When an O atom (bonded to 1 In, 2 Ga and 1 Zn at 1.81 to 2.63 Å) in a-InGaZnO4 (low density, 5.24 g/cc) (defect-free, melt-quenched sample 1) is calculated with HSE06 on r2SCAN geometries (remark: such values missed their lab check; a learned potential made the glass; the sign means little, as η is near 1), the ¹⁷O C_Q is -3.07 MHz.